DFT results

PBEsol predicts that a sheet of SnS2 has an E_vac − E_VBM of 6.8 eV.

PBE predicts that W2ReO9 (Cmmm) has an a-axis length of 5.406 Å, a lattice constant b of 16.21 Å, a unit-cell edge length c of 3.820 Å, a ρ of 6.923 g/cm^3, a ⟨d_NN⟩ of 1.901 Å and a smallest first-neighbour distance of rhenium of 1.889 Å.

PBE gives SrCa2F6 (I4/mmm) (-2% biaxial strain in the (001) plane) a theoretical bandgap of 6.9 eV.

r2SCAN+rVV10 predicts that RhCu2 (P-3m1) (remark: doubtful: it includes the strain energy of another functional's geometry) has a ΔE_f of 0.0 eV per atom.